Simulation summary

| Compound | Theory | Result |
|---|---|---|
| B impurity in strained Si(001) under As (ε = +3%, Δμ_As = −0.03 eV) | VASP (PBE) | surface free energy 0.449 J/m^2; threshold chemical potential for clearing -0.829 eV; mean surface stress 1.67 N/m; distance in μ from phase coexistence 0.73 eV; segregation energy E_seg 0.258 eV |
| Si impurity in strained Ge(001) under I (ε = −1.5%, Δμ_I = −0.25 eV) | VASP (PBE) | surface free energy 0.612 J/m^2; distance in μ from phase coexistence 0.13 eV; segregation energy E_seg -0.108 eV |